First-principles data

elementary step CH3OH* → CH2OH* + H* on CH2CHCH2-covered Ir(111) with 2.9 preadsorbed CH2CHCH2 per nm², 1.03 nm² surface supercell / RPBE//rev-vdW-DF2 / reverse activation barrier from the separately adsorbed products: 0.63 eV / energy of the transition state relative to the gas-phase reactant: 1.40 eV
reaction SiH2Cl2* → SiHCl2* + H* on Ni-terminated δ-Ni2Si(100) (axes b < a < c) precovered with 2.9 PF3 per nm², 1.05 nm² surface supercell / rev-vdW-DF2 (remark: this method missed its lab check on clean surfaces' barriers; the layer rearranges into a higher form than its reference, and a lower one may exist) / reverse activation barrier from the separately adsorbed products: 0.45 eV / energy of the transition state relative to the gas-phase reactant: -1.45 eV / energy of the transition state less that on the clean surface, both relative to the gas: 0.35 eV
the reaction SiH3CH3* → CH3* + SiH3* on Si-terminated TaSi2(10-12) precovered with 7.9 CH3 per nm², 1.53 nm² cell / r2SCAN+rVV10//rev-vdW-DF2 (remark: the same calculation in rev-vdW-DF2 missed its lab check on clean surfaces' barriers; the surface itself rearranges; the layer rearranges into a higher form than its reference, and a lower one may exist; the layer has a lower arrangement that the search missed; the barrier may be too high, as the path starts above the reactants' lowest state; counts from the reactant's rearranged layer; the top may be too high, as its layer is in a higher form than the reactant's; further bonds break past the saddle) / reverse activation barrier from the separately adsorbed products: 2.17 eV
CH3CH2I* dissociation to CH2CH2I* and H* on Ru(0001) with 1.9 preadsorbed methylcyclopentadienyl groups per nm², 1.59 nm² surface supercell / optB88-vdW//rev-vdW-DF2 (remark: the same calculation in rev-vdW-DF2 missed its lab check on clean surfaces' barriers; an adsorbed state may be short-lived; the saddle is mainly another motion than the bond's breaking; further bonds break past the saddle; the top lies below the separated reactants or products) / reverse activation barrier from the separately adsorbed products: -0.07 eV